First-principles data

Compound & Space group & Case & Theory & Remark & Surface energy [J/m²] & experimental value \\
\hline
platinum nickel silicide Pt5NiSi3 & Amm2 & (010)-oriented surface, 22.5 Å thick & PBEsol & - & 1.71 & - \\
(001) pyrite-type tin dioxide surface & - & 7.8 Å thick & PBE & - & 1.40 & - \\
(11-20) alpha-calcium digermanide surface & - & 4.0 Å thick & PET-MAD-S 1.6 (machine-learned potential) & - & 0.83 & - \\
Pt-Ni-Al compound PtNiAl2 & Pmmm & (110)-oriented surface, 8.5 Å thick & MACE-MPA-0 (machine-learned potential) & - & 1.22 & - \\
(101) ThCr2Si2-type BaRh2As2 surface & - & 3.8 Å thick & r2SCAN+rVV10 & doubtful: it includes the strain energy of another functional's geometry & 1.17 & - \\
orthorhombic tridymite (silica) & C2221 & (110)-oriented surface, 13.2 Å thick & PBE+D3 & doubtful: it includes the strain energy of another functional's geometry & 1.87 & SiO2 (amorphous, fused silica): mean surface energy = 0.3 J/m² (approximate, solid-vapour) \\
zinc-blende ZnS & F-43m & (110) surface, 9.6 Å film & LDA & doubtful: it includes the strain energy of another functional's geometry & 0.63 & - \\
tantalum niobium nitride TaNb3N4 & P-6m2 & (11-20)-oriented surface, 4.4 Å thick & PBEsol & - & 2.83 & - \\